DFT results

1. Pb3SSeTe (P21/m), (110) slab, 7.7 Å thick layer: DFT (PBEsol) ionisation energy 4.7 eV
2. HfZrVS6 (P312): r2SCAN+D3(BJ) E_f -1.5 eV per atom
3. InZn2Au2 (P4/mbm), (100) slab, 3.9 Å thick layer: r2SCAN+SOC (remark: doubtful) vacuum work function 4.3 eV
4. Sc3Pd2 (P4/mbm), (100) surface, 3.6 Å film: DFT (PBEsol) DOS near EF (about ±0.2 eV) 1.166 states/eV per atom
5. CoZr2Si (Pmc21), (010) slab, 15.9 Å thick layer: DFT (PBEsol) DOS near EF (about ±0.2 eV) 1.096 states/eV per atom
6. TaBa2As3 (Cmcm), neutral Ba vacancy, 24 atoms/cell: DFT (r2SCAN) average outward displacement of the defect's nearest neighbors -0.059 Å, maximum atomic displacement in the host lattice 0.447 Å
7. NiCo2Mo3Si3 (P3m1): PET-OMat-S (machine-learned potential) mean atomic volume 14 Å3/atom
8. V2MnS6 (C2/m), nanosheet, 2-layer slab: rVV10 (remark: doubtful) net spin moment 0.1 Bohr magnetons per atom
9. ThCs2I6 (P-3m1), (0001) slab, 6.8 Å thick layer: DFT (PBEsol) ionisation energy 5.9 eV
10. ZrMgN2 (I41/amd), (101) slab, 12.0 Å thick layer: DFT (PBEsol) EA 3.1 eV
11. A15 AuZr3, neutral antisite Au on the Zr sublattice, Zr-rich case, periodic cell with 32 atoms: DFT (PBEsol) formation energy 1.4 eV
12. Sc6PtBi2 (P31m), neutral Bi vacancy, 27-atom cell, from the pure elements: DFT (r2SCAN) formation energy 3.4 eV